## lithium hafnium chloride (R-3)
r²SCAN+rVV10 results
remark: doubtful
electron effective mass: 2.92 m_e

## RbNaMg2As2 (P4mm)
PBEsol results
electron effective mass: 0.12 m_e

## CaInO2I (C2/m)
r²SCAN results
electron effective mass: 0.34 m_e

## MgGa2GeN4 (Pm)
PBEsol results
electron effective mass: 0.19 m_e

## ZnLuNO (Pmma)
r²SCAN-L results
electron effective mass: 0.25 m_e

## barium metatantalate (P-31m)
LDA results
remark: doubtful
electron effective mass: 1.95 m_e

## BeSnPAs (I212121)
PBEsol results
electron effective mass: 0.30 m_e

## Be2ZnSe2Te (I-4m2)
LMBJ results
electron effective mass: 0.43 m_e

## LiScAuAl (F-43m)
TASK results
electron effective mass: 0.80 m_e

## Ga6AsP3Sb2 (P1)
LDA results
electron effective mass: 0.05 m_e

## Ga5C3N (P63mc)
M11-L results
electron effective mass: 0.16 m_e

## Na2CuPS4 (I-4)
LDA results
remark: doubtful: it relaxed to a cell whose proportions differ from the given one's by over 8%
electron effective mass: 1.82 m_e